Computed values

Formula, Method, Remark, Result
Cr(110)/In2O3(01−12) (corundum type) interface, r2SCAN+rVV10 with HSE06 band edges, -, n-type Schottky barrier -0.745 eV
orthorhombic IrSi(011) on top of orthorhombic MgB7(011), r2SCAN+rVV10 with HSE06 band edges, this method failed a lab check: a barrier's change between two metals on one substrate, n-type Schottky barrier 1.22 eV; p-type Schottky barrier 0.935 eV